First-principles data

Formula & Case & Theory & Remark & Bond length Si-O [Å] & Shortest bond length Si-Cl [Å] & Longest bond length Si-Cl [Å] & Bond length Si-O (to the surface) [Å] & Height above the adsorbate-free surface's top heavy atom [Å] \\
\hline
amorphous SiO2 with 4.1 OH per nm² & Si atom (in Cl2HOSi; bonded to O and 2 Cl, and to O of the surface) of the adsorbed product of the step O-SiCl3* + H2O → O-SiCl2(OH)* + HCl (earlier: SiCl4 binds at O-H and loses Cl as HCl), coverage 0.69 per nm² & r2SCAN+rVV10 & one small patch, and a learned potential made the glass; the surface is metastable, as it has a lower form; the product may have lower forms & 1.60 & 2.02 & 2.05 & 1.62 & 0.9 \\